Computed values

| Formula | System | Method | Remark | Combined formation (lowest) and long-range migration energy, E_f + E_b, in the +1 charge state [eV] |
|---|---|---|---|---|
| H interstitial in amorphous In-Ti-O (In:Ti = 5:1) | 155-atom model no. 2, E_F = E_CBM, chemical potential from ½H2 | HISS | a learned potential made the glass; the activation energy is too high, to judge by measurements on In-Ga-Zn oxides | 0.54 |
| H interstitial in amorphous In-Sn-O (In:Sn = 9:1) | 153-atom model no. 3, E_F = E_CBM, chemical potential from ½H2 | HSE06 (relaxed in HSE06) | a learned potential made the glass; the activation energy is too high, to judge by measurements on In-Ga-Zn oxides | -0.19 |